compound  case  theory  remark  result
reaction of HF(aq) with the low-k SiOCH model cluster Si(OH)$_3$-CH$_3$ that cleaves the Si–C bond  extra explicit waters: 2, etchant: 1 M, mechanism: associative  r2SCAN-D4/SMD//B3LYP-D4  this method missed its lab check; the change with temperature is unreliable  log10(k$_{Eyring}$/s⁻¹) per bond at 80 °C with 1 mol/L etchant -10.9
the aqueous cleavage of the Si-H bond of SiH2(GeH3)-H (a cluster model of SiGe) by HF with H3O⁺  3 further explicit waters, etchant at 1 mol/L, its parts already together, direct path with no adduct  r2SCAN-D4/SMD//B3LYP-D4  this method missed its lab check; the change with temperature is unreliable  per-bond log10 TST rate (rate in s⁻¹) for 1 M preassociated etchant at T = 80 °C -1.3